compound  system  method  remark  result
bare monoclinic HfO2(001)  ordered monolayer of the carboxylic acid C13H26O2 (R-COOH → RCOO* + H*, R = dodecyl, H* on a surface anion)  optB88-vdW on rev-vdW-DF2 geometries  not checked against measurements; a small difference, which magnifies errors; at one density or more, includes a rearrangement of the surface  ΔE_rxn per additional molecule for a coverage change from 2.53 to 3.79 nm⁻² (exothermic if negative) -3.8 eV
bare Cu(111)  ordered monolayer of the thiol C6H6S (R-SH → RS* + ½ H2, R = phenyl)  r2SCAN+rVV10 on rev-vdW-DF2 geometries  not checked against measurements; without the metal adatoms that real thiolates bind; a small difference, which magnifies errors  ΔE_rxn per additional molecule for a coverage change from 3.64 to 4.55 nm⁻² (exothermic if negative) -1.3 eV; ΔE_rxn per additional molecule for a coverage change from 4.55 to 5.21 nm⁻² (exothermic if negative) 0.0 eV
bare W(110)  ordered monolayer of the phosphonic acid C12H11O3P (R-PO(OH)2 → RPO3H* + ½ H2, R = biphenyl-4-yl)  BEEF-vdW on rev-vdW-DF2 geometries  not checked against measurements; a small difference, which magnifies errors  ΔE_rxn per additional molecule for a coverage change from 3.54 to 4.04 nm⁻² (exothermic if negative) -2.6 eV; ΔE_rxn per additional molecule for a coverage change from 4.04 to 4.72 nm⁻² (exothermic if negative) -2.9 eV
amorphous SiO2 with 4.1 OH per nm²  inhibitor layer of 2,2,6,6-tetramethyl-3,5-heptanedione (enol) (bound by Hthd + OH* → C11H19O2* + H2O), 1.45 nm² cell  optB88-vdW//r2SCAN+rVV10  r2SCAN+rVV10 missed its lab check on layers' densities and losses; one patch of a glass that a learned potential made; the full layer is unfavourable at 200 °C and 100 Pa; the slab has a lower form  coverage-dependent reaction energy per added molecule (0.7 to 1.4 molecules per nm²) -0.15 eV; coverage-dependent reaction energy per added molecule (1.4 to 2.1 molecules per nm²) 1.10 eV
Mo(110) (clean surface)  inhibitor layer of bis(dimethylamino)dimethylsilane (bound by SiMe2(NMe2)2 → SiC6H17N2* + ½ H2), A = 1.54 nm² per cell  rev-vdW-DF2//r2SCAN+rVV10  r2SCAN+rVV10 missed its lab check on layers' densities and losses; the full layer is bonded otherwise than a lone molecule  coverage-dependent reaction energy per added molecule (1.3 to 2 molecules per nm²) -0.59 eV
bare anatase TiO2(101)  ordered monolayer of the thiol C10H5F17S (R-SH → RS* + H*, R = 1H,1H,2H,2H-perfluorodecyl, H* on a surface anion)  r2SCAN+rVV10 on rev-vdW-DF2 geometries  not checked against measurements; a small difference, which magnifies errors; at one density or more, protons moved, so the layer isn't quite the equation's product  ΔE_rxn per additional molecule for a coverage change from 2.07 to 2.58 nm⁻² (exothermic if negative) -1.8 eV; ΔE_rxn per additional molecule for a coverage change from 2.58 to 3.45 nm⁻² (exothermic if negative) -1.5 eV
Pt(111) (clean surface)  inhibitor layer of pyridine (bound by pyridine → C5H4N* + ½ H2), A = 1.67 nm² per cell  rev-vdW-DF2//r2SCAN+rVV10  r2SCAN+rVV10 missed its lab check on layers' densities and losses  coverage-dependent reaction energy per added molecule (0 to 0.6 molecules per nm²) -1.40 eV; coverage-dependent reaction energy per added molecule (0.6 to 1.2 molecules per nm²) -1.26 eV; coverage-dependent reaction energy per added molecule (1.2 to 1.8 molecules per nm²) -1.19 eV; coverage-dependent reaction energy per added molecule (1.8 to 2.4 molecules per nm²) -1.06 eV; coverage-dependent reaction energy per added molecule (2.4 to 3 molecules per nm²) -0.98 eV; coverage-dependent reaction energy per added molecule (3 to 3.6 molecules per nm²) -0.79 eV
non-crystalline Al₂O₃ with 7.2 surface OH groups per square nanometer  inhibitor layer of octylphosphonic acid (bound by OctPO3H2 → OctPO3H2*), A = 1.11 nm² per cell  rev-vdW-DF2//r2SCAN+rVV10  r2SCAN+rVV10 missed its lab check on layers' densities and losses; one patch of a glass that a learned potential made; some protons have moved; the slab has a lower form  coverage-dependent reaction energy per added molecule (0 to 0.9 molecules per nm²) -2.44 eV; coverage-dependent reaction energy per added molecule (0.9 to 1.8 molecules per nm²) -2.28 eV; coverage-dependent reaction energy per added molecule (1.8 to 2.7 molecules per nm²) -1.71 eV; coverage-dependent reaction energy per added molecule (2.7 to 3.6 molecules per nm²) -2.32 eV; coverage-dependent reaction energy per added molecule (3.6 to 4.5 molecules per nm²) -1.74 eV; coverage-dependent reaction energy per added molecule (4.5 to 5.4 molecules per nm²) -0.25 eV
pristine TiN(100)  inhibitor layer of 1-hexyne (bound by BuCCH → C6H9* + ½ H2), A = 1.78 nm² per cell  rev-vdW-DF2//r2SCAN+rVV10  r2SCAN+rVV10 missed its lab check on layers' densities and losses; its electronic state is in doubt  coverage-dependent reaction energy per added molecule (0 to 0.6 molecules per nm²) -0.55 eV; coverage-dependent reaction energy per added molecule (0.6 to 1.1 molecules per nm²) -0.67 eV; coverage-dependent reaction energy per added molecule (1.1 to 1.7 molecules per nm²) -0.66 eV; coverage-dependent reaction energy per added molecule (1.7 to 2.2 molecules per nm²) -0.74 eV; coverage-dependent reaction energy per added molecule (2.2 to 3.4 molecules per nm²) -0.67 eV; coverage-dependent reaction energy per added molecule (3.4 to 3.9 molecules per nm²) -0.31 eV
bare Co(0001)  ordered monolayer of the phosphonic acid C12H27O3P (R-PO(OH)2 → RPO3H* + ½ H2, R = dodecyl)  BEEF-vdW on rev-vdW-DF2 geometries  not checked against measurements; a small difference, which magnifies errors  ΔE_rxn per additional molecule for a coverage change from 3.17 to 3.81 nm⁻² (exothermic if negative) -0.3 eV; ΔE_rxn per additional molecule for a coverage change from 3.81 to 4.76 nm⁻² (exothermic if negative) -1.4 eV
native oxide of tungsten, modeled as amorphous WO₃ with 4.1 OH per nm²  inhibitor layer of butanethiol (bound by BuSH + OH* → C4H9S* + H2O), A = 1.46 nm² per cell  rev-vdW-DF2//r2SCAN+rVV10  r2SCAN+rVV10 missed its lab check on layers' densities and losses; one patch of a glass that a learned potential made; this layer may not form  coverage-dependent reaction energy per added molecule (0 to 0.7 molecules per nm²) -0.10 eV; coverage-dependent reaction energy per added molecule (0.7 to 1.4 molecules per nm²) -0.06 eV; coverage-dependent reaction energy per added molecule (1.4 to 2 molecules per nm²) 0.07 eV; coverage-dependent reaction energy per added molecule (2 to 2.7 molecules per nm²) 0.27 eV; coverage-dependent reaction energy per added molecule (2.7 to 3.4 molecules per nm²) 0.30 eV
bare WC(0001), ending in W  inhibitor layer of aniline (bound by aniline → C6H6N* + ½ H2), A = 0.88 nm² per cell  r2SCAN+rVV10  this method missed its lab check on layers' densities and losses; another form of the layer is likelier  coverage-dependent reaction energy per added molecule (0 to 1.1 molecules per nm²) -2.32 eV; coverage-dependent reaction energy per added molecule (1.1 to 2.3 molecules per nm²) -1.72 eV; coverage-dependent reaction energy per added molecule (2.3 to 3.4 molecules per nm²) -0.62 eV; coverage-dependent reaction energy per added molecule (3.4 to 4.6 molecules per nm²) 0.74 eV
adsorbate-free Ru(0001) surface  ordered monolayer of the phosphonic acid C12H11O3P (R-PO(OH)2 → RPO3H* + ½ H2, R = biphenyl-4-yl)  optB88-vdW on rev-vdW-DF2 geometries  not checked against measurements; a small difference, which magnifies errors  ΔE_rxn per additional molecule for a coverage change from 3.17 to 3.97 nm⁻² (exothermic if negative) -3.3 eV; ΔE_rxn per additional molecule for a coverage change from 3.97 to 4.54 nm⁻² (exothermic if negative) -2.9 eV
amorphous Si₃N₄ with 4.3 NH₂ and 4.3 NH per 100 Å² of surface  inhibitor layer of iodoethane (bound by EtI + H* → C2H5* + HI), A = 1.16 nm² per cell  ωB97M-V//r2SCAN+rVV10  r2SCAN+rVV10 missed its lab check on layers' densities and losses; one patch of a glass that a learned potential made; the full layer is unfavourable at 200 °C and 100 Pa; the slab has a lower form; this layer may not form  coverage-dependent reaction energy per added molecule (4.3 to 5.2 molecules per nm²) 0.30 eV; coverage-dependent reaction energy per added molecule (5.2 to 6 molecules per nm²) 0.65 eV
bare monoclinic ZrO2(-111)  ordered monolayer of the alcohol C18H38O (R-OH → RO* + H*, R = octadecyl, H* on a surface anion)  rev-vdW-DF2  not checked against measurements; a small difference, which magnifies errors; at one density or more, protons moved, so the layer isn't quite the equation's product  ΔE_rxn per additional molecule for a coverage change from 2.25 to 4.51 nm⁻² (exothermic if negative) -2.6 eV